1. bare W(110), surface W atom (bonded to H and 10 W; level with the adsorbate-free surface's top heavy atom; one of 2 alike) beside reacted PhSH (split into C6H5S (on W) and H (on W)), coverage 0.88 per nm²: r2SCAN on r2SCAN+rVV10 geometries (remark: other products may be lower) atoms-in-molecules (AIM) charge on W in the ground state 0.14 e, Bader atomic charge q(W) in the core-hole final state, hole charge counted -0.45 e, peak-to-peak variation of the initial-state tungsten 4f7/2 shift among like atoms 0.11 eV